{"formula": "orthorhombic BiMgNa", "sg": "#36", "xc": "r2SCAN+rVV10", "E_f [eV/atom]": -0.48}
{"formula": "orthorhombic CdLi2O4Si", "sg": "#31", "xc": "DFT (r2SCAN)", "static dielectric constant": 6.9}